Calculated properties

FeOsF8 (iron osmium fluoride) in C2/m, no. 12 was studied in r2SCAN+U, where its density equals 5.04 g/cm³.
PdClF in Pc, no. 7 was studied in r2SCAN+rVV10, where its density equals 5.22 g/cm³, its energy above competing phases equals 44 meV/atom and its cohesive energy equals 3.24 eV/atom.
Ti2VC2 (titanium vanadium carbide) in Cm, no. 8 was studied in r2SCAN, where its density equals 4.95 g/cm³, its cohesive energy equals 6.66 eV/atom and its states at Fermi level equals 0.30 per eV per atom.
CsAgNpS3 (cesium silver neptunium sulfide) in Cmcm, no. 63 was studied in r2SCAN, where its density equals 5.70 g/cm³ and its cohesive energy equals 4.28 eV/atom.
Within r2SCAN, Li2Cu2IrO6 (lithium copper iridium oxide) in C2/m, no. 12 is found to have a density of 6.31 g/cm³, an energy above competing phases of 58 meV/atom and a cohesive energy of 4.32 eV/atom.
intermetallic MgPt2Ga in P4/mmm, no. 123 was studied in r2SCAN, where its density equals 13.46 g/cm³, its energy above competing phases equals 5 meV/atom, its cohesive energy equals 4.79 eV/atom and its states at Fermi level equals 0.20 per eV per atom.
Within r2SCAN, Sm3MnPO3Te in P4/nmm is found to have a density of 6.97 g/cm³ and an energy above competing phases of -44 meV/atom.
Within r2SCAN, Nb4Co8Al3Si (niobium cobalt aluminum silicide) in Pm-3m, no. 221 is found to have a density of 7.63 g/cm³, an energy above competing phases of 17 meV/atom, a cohesive energy of 5.39 eV/atom and a states at Fermi level of 0.13 per eV per atom.
MoTeSe in P-6m2, no. 187 was studied in r2SCAN+rVV10, where its density equals 7.28 g/cm³, its energy above competing phases equals 31 meV/atom and its cohesive energy equals 4.24 eV/atom.
Within r2SCAN, Pd2InGa in P21 is found to have a density of 10.06 g/cm³, a cohesive energy of 3.94 eV/atom and a states at Fermi level of 0.288 per eV per atom.
Within r2SCAN+rVV10, Cd2ThSe4 in Cccm is found to have a density of 7.10 g/cm³ and a cohesive energy of 4.03 eV/atom.
CrTiO3 (chromium titanium oxide) in R-3, no. 148 was studied in r2SCAN+rVV10, where its density equals 4.91 g/cm³ and its cohesive energy equals 6.28 eV/atom.